Calculated properties

Task: estimate the DFT-PBEsol result for a neutral antimony-on-tellurium antisite (SbTe) (site 8 of 9) in a sheet of Sc2Bi2Sb2Te9 (calculated in a cell of 30 atoms) (remark: doubtful).
Answer: E_vac − E_F 5.2 eV

Q: What does r²SCAN+SOC give for a 2D slab of ordered HfS0.5Te1.5 (space group C2/m, monoclinic) (3L)?
A: The E_vac − E_F is 4.8 eV.

Q: What does HSEsol give for a slab cut parallel to the (10-10) plane of Mg2Ir3Sb (film thickness ~8 Å, plane indexed on the ordered lattice, Zn replacing the outermost Mg atoms)?
A: The E_vac − E_F is 5.0 eV.

Task: estimate the vdW-DF3-opt1 result for Cl substituting for S (site 1 of 3) in a sheet of TaWS3Se (1 in 18) (remark: doubtful).
Answer: E_vac − E_F 5.7 eV

Task: estimate the rev-vdW-DF2 result for a 2D slab of SnAsSe3 (space group P6_3mc, hexagonal) (1-layer-thick film).
Answer: E_vac − E_F 5.4 eV

Task: estimate the DFT-r2SCAN result for a Ta2NbRu3(110) slab (space group P4/mmm, tetragonal) (6.4 Å slab).
Answer: E_vac − E_F 4.5 eV

Q: What does BEEF-vdW give for a Ge3C(11-20) slab (space group R-3m, rhombohedral) (9.1 Å slab)?
A: The E_vac − E_F is 4.7 eV.

Q: What does BLYP give for an Y2IrNi(110) slab (space group Fm-3m, cubic) (4.8 Å slab)?
A: The E_vac − E_F is 2.0 eV.

Q: What does DFT-PBEsol give for the (110) surface of GdCu2In (space group Fm-3m) (4.6 Å film)?
A: The E_vac − E_F is 3.2 eV.

Q: What does HSEsol+SOC give for a Ta2Mo5(0001) slab (space group R-3m, rhombohedral) (12.8 Å slab)?
A: The E_vac − E_F is 4.0 eV.

Task: estimate the DFT-r2SCAN result for a 2D slab of V2MoS6 (space group C2/m, monoclinic) (1-layer-thick film).
Answer: E_vac − E_F 5.8 eV

Q: What does DFT-r2SCAN give for a CsFe2Se3(110) slab (space group Cmcm, orthorhombic) (7.4 Å slab) (remark: doubtful)?
A: The E_vac − E_F is 3.6 eV.